{"formula": "indium gallium zinc oxide", "sg": "No. 10", "case": "Li_Zn–Mg_Zn center, Ga and Zn ordered in rows, charge 0, spin 1/2, about C1 symmetry, nucleus: In with 6 O at 2.14 to 2.26 Å, 3.11 Å from the atom with the most spin", "xc": "r²SCAN on HSE06 geometries", "remark": "the isotropic part lacks core polarization", "isotropic hyperfine coupling constant a_iso for ¹¹⁵In [MHz]": -14.9, "¹¹⁵In dipolar hyperfine coupling T (A∥ = A_iso + 2T) [MHz]": -0.43}
{"formula": "bixbyite diindium trioxide", "sg": "No. 206", "case": "point defect Se_O, charge +1, spin 1/2, about C1 symmetry, nucleus: In with 6 O at 2.16 to 2.22 Å, 3.44 Å from the atom with the most spin", "xc": "PBEsol on HSE06 geometries", "remark": "this charge is never the stable one; the isotropic part lacks core polarization", "isotropic hyperfine coupling constant a_iso for ¹¹⁵In [MHz]": -49.3, "¹¹⁵In dipolar hyperfine coupling T (A∥ = A_iso + 2T) [MHz]": -0.96}
{"formula": "zinc-blende InP", "sg": "F-43m", "case": "Ga on P's site, charge 0, spin 1, about C3v symmetry, nucleus: In with 4 P at 2.56 Å, 6.46 Å from the atom with the most spin, mean of 6 alike", "xc": "PBEsol on HSE06 geometries", "remark": "the ground state is unsure; the isotropic part lacks core polarization", "isotropic hyperfine coupling constant a_iso for ¹¹⁵In [MHz]": 22.0, "¹¹⁵In dipolar hyperfine coupling T (A∥ = A_iso + 2T) [MHz]": 3.81}